Computed values

Mo_Fe in tetragonal CrFe₂Ni₉ (P4/mmm) (substitution level 1/8) was studied in DFT-PBEsol, where its density of states within about 0.4 eV of the Fermi level equals 1.063 states/eV per atom, its spin polarisation near the Fermi level equals -7.78 %, its net spin moment of the cell equals 41.14 μB and its largest spin moment on one atom equals 2.992 μB.
Cl_S (site 5 of 7) in monoclinic TaW₃S₇Se (Pm) (substitution level 1/28) was studied in r²SCAN+D3(BJ)-ATM, where its density of states within about 0.4 eV of the Fermi level equals 0.190 states/eV per atom.
Within GAM, Zr_La in trigonal Mg₆La₂Si₃ (P31m) (substitution level 1/12) is found to have a density of states within about 0.4 eV of the Fermi level of 0.321 states/eV per atom.
triclinic Zr₄ZnCdO (P-1) was studied in r²SCAN+D3(BJ)-ATM, where its density of states within about 0.4 eV of the Fermi level equals 0.732 states/eV per atom.
La_Ba (next to 4 Ag and 3 Cu) in orthorhombic Ba₂AgCu (Pmc2₁) (substitution level 1/16) was studied in DFT-HSE06, where its density of states within about 0.4 eV of the Fermi level equals 0.608 states/eV per atom.
Within DFT (LDA), cubic RhInBi (F-43m) is found to have a density of states within about 0.4 eV of the Fermi level of 0.459 states/eV per atom.
Within r²SCAN+SOC, W_Zr in face-centered cubic Zr (substitution level 1/27) is found to have a density of states within about 0.4 eV of the Fermi level of 1.406 states/eV per atom.
orthorhombic TiMo (Pmmn) was studied in DFT-HSE06, where its density of states within about 0.4 eV of the Fermi level equals 0.819 states/eV per atom.
tetragonal MgZrRuRh (P4mm) was studied in DFT-r2SCAN, where its density of states within about 0.4 eV of the Fermi level equals 0.440 states/eV per atom.
Within DFT-PBEsol, Pb_Mo in rhombohedral Mo₂Cr₃Fe (R-3m) (substitution level 1/8) is found to have a density of states within about 0.4 eV of the Fermi level of 1.231 states/eV per atom, a spin polarisation near the Fermi level of -0.42 %, a net spin moment of the cell of 3.256 μB and a largest spin moment on one atom of 0.706 μB.
Within DFT-HSE06, Ag_Sb in famatinite Cu₃SbS₄ (I-42m) (substitution level 1/4) is found to have a density of states within about 0.4 eV of the Fermi level of 0.243 states/eV per atom.
Within DFT-r2SCAN, Si substituting for Al in β1-Cu3Al (Fm-3m) (1 in 8) is found to have a density of states within about 0.4 eV of the Fermi level of 0.264 states/eV per atom.
Within DFT-r2SCAN, monoclinic Sr₂IrGa₂ (C2/m) is found to have a density of states within about 0.4 eV of the Fermi level of 0.629 states/eV per atom.
rhombohedral V₅Ga₂C₃ (R-3m) was studied in DFT (LDA), where its density of states within about 0.4 eV of the Fermi level equals 0.569 states/eV per atom.
Neutral Vac_In (site 1 of 3) in orthorhombic Au₄In₅Sn₃ (Fmm2) (calculated in a cell of 24 atoms) was studied in DFT-PBEsol, where its density of states within about 0.4 eV of the Fermi level equals 0.362 states/eV per atom.
Zr2NiPt (Pmc21) was studied in DFT-r2SCAN, where its density of states within about 0.4 eV of the Fermi level equals 0.765 states/eV per atom, its shear modulus (Hill average) equals 41.54 GPa, its Young's modulus (Hill average) equals 114.8 GPa, its Poisson's ratio (Hill average) equals 0.381, its longitudinal speed of sound in a polycrystal equals 4.635 km/s and its transverse speed of sound in a polycrystal equals 2.029 km/s.
Within rVV10, neutral Vac_As in hexagonal Hf₂AsP (P6₃/mmc) (calculated in a cell of 32 atoms) is found to have a density of states within about 0.4 eV of the Fermi level of 0.338 states/eV per atom.
trigonal NbTi₂Si₃C₆ (P3m1) was studied in HSE12s, where its density of states within about 0.4 eV of the Fermi level equals 0.215 states/eV per atom.
Neutral Fᵢ in cubic Rb₂LiCdF₆ (Fm-3m) (calculated in a cell of 40 atoms) was studied in DFT (LDA) (remark: doubtful: the average over energy may be far from the value at the Fermi level itself, and can even change the other way), where its density of states within about 0.4 eV of the Fermi level equals 0.589 states/eV per atom.
rhombohedral Ti₅Ta₃C₄ (R3m) was studied in HISS, where its density of states within about 0.4 eV of the Fermi level equals 0.418 states/eV per atom.
Within r²SCAN+D3(BJ)-ATM, neutral Vac_Zn in monoclinic Ti₂ZnO (P2₁/m) (calculated in a cell of 32 atoms) is found to have a density of states within about 0.4 eV of the Fermi level of 0.695 states/eV per atom.
Within DFT-r2SCAN, triclinic CuPd₇Ag₁₀ (P1) (far configuration) is found to have a density of states within about 0.4 eV of the Fermi level of 0.331 states/eV per atom.
Within SG4, a neutral C interstitial in Y5CN4 (R-3m) (30-atom cell) is found to have a density of states within about 0.4 eV of the Fermi level of 0.115 states/eV per atom.
Neutral Vac_Ir in monoclinic CaIrNi (C2/m) (calculated in a cell of 36 atoms) was studied in HSEsol, where its density of states within about 0.4 eV of the Fermi level equals 0.453 states/eV per atom.
orthorhombic Ta₃NbC₄ (Fmm2) was studied in DFT-r2SCAN, where its density of states within about 0.4 eV of the Fermi level equals 0.720 states/eV per atom.
Zr substituting for Cu in Sr2CuO3 (Immm) (1 in 5) was studied in r²SCAN+SOC, where its density of states within about 0.4 eV of the Fermi level equals 0.245 states/eV per atom.
Within DFT-HSE06, Zr_Ta (3-fold site) in rhombohedral Ta₂NbMoC₃ (R3m) (substitution level 1/8) is found to have a density of states within about 0.4 eV of the Fermi level of 0.320 states/eV per atom.
monoclinic Zr₁₅C₁₁NO₃ (Cm) was studied in DFT-r2SCAN, where its density of states within about 0.4 eV of the Fermi level equals 0.287 states/eV per atom.
Within DFT-PBEsol, Mn substituting for Co in CaCo2BP (I4mm) (1 in 10) is found to have a density of states within about 0.4 eV of the Fermi level of 0.473 states/eV per atom.
rhombohedral Mg₂CoZn₃ (R-3m) was studied in PBEsol+SOC, where its density of states within about 0.4 eV of the Fermi level equals 0.466 states/eV per atom.
Ti_La in orthorhombic SrLaNiO₄ (Cmcm) (substitution level 1/4) was studied in BLYP, where its density of states within about 0.4 eV of the Fermi level equals 0.203 states/eV per atom, its spin polarisation near the Fermi level equals 4.76 %, its net spin moment of the cell equals 4.241 μB and its largest spin moment on one atom equals 1.093 μB.
rhombohedral MnNi₃TeSe₃ (R3m) was studied in DFT-r2SCAN, where its density of states within about 0.4 eV of the Fermi level equals 0.623 states/eV per atom.